LiNbO3, (0001) film, about 9 Å thick, with Na for the outermost Li; DFT (PBE); computed minimum direct energy gap: 4.085 eV
orthorhombic Zn2Mg2S3Se (space group #25); r2SCAN meta-GGA (remark: doubtful); hole conductivity effective mass (directional harmonic mean): 0.811 m_e
hexagonal YCl3 (space group #176); DFT (PBEsol); computed E_gap: 3.99 eV
GaAl2P2As (space group Cm); PBE0@PBE; computed E_gap: 2.83 eV
MnVFe2Co2Si2 (space group P-4m2); DFT (PBE); average volume per atom: 11.1 Å³ per atom
rhombohedral FeCo (11-20) (space group #166), 7.6 Å film; DFT (PBE); average nearest-neighbor distance: 2.423 angstrom; vertical distance between the film's topmost and bottommost nuclei: 6.340 angstrom; shortest nearest-neighbor distance: 2.366 angstrom
InGaNSb (space group P3m1), (11-20) surface, 3.9 Å film; DFT (PBEsol); conduction band minimum below the vacuum level: 3.59 eV
ZrAlB4 (space group Pmmm), neutral Zr vacancy, 24-atom cell; DFT (PBE); mean outward displacement of first-shell atoms from the defect site: -0.025 angstrom; maximum host-atom displacement Δr_max: 0.058 angstrom
monoclinic Sn2MoS6 (space group #12), free-standing 2D crystal, 1 layer; vdW-DF; computed E_gap: 0.00 eV
trigonal Ta2Mo2S7Se (space group #156), Br(S) center (site 7 of 7), 1 in 21; DFT-LDA (remark: doubtful); density of electronic states g(E) within roughly 0.4 eV on either side of the Fermi level: 0.306 states/eV per atom
trigonal Ga3InTe2Se2 (space group #156), Hg(Ga) center (site 2 of 3), 1 in 12; PBE+D3(BJ) (remark: doubtful: the moment doesn't fit the electron count, so bands are partly filled on this k-mesh); net spin magnetization integrated over the cell: 0.522 μB; highest spin magnetic moment among all atomic sites: 0.018 μB
PtMo, slab model of the (001) surface, about 10 Å thick ({10-10} on the underlying hexagonal axes), with Ir for the outermost Pt; DFT-LDA; density of electronic states g(E) within roughly 0.2 eV on either side of the Fermi level: 0.819 states/eV per atom
rhombohedral PbSrF4 (space group #166); HSE06@PBE; computed E_gap: 5.96 eV
tetragonal SnSr2SbP2 (space group #99); PET-OMat-S (machine-learned potential); compression modulus: 40 GPa
Ba2Si3Ge (space group Imm2), (010) surface, 9.4 Å film; DFT (PBEsol); surface energy γ: 0.78 J/m2
rhombohedral AlNi (space group #166); PW91; density of electronic states g(E) within roughly 0.4 eV on either side of the Fermi level: 0.441 states/eV per atom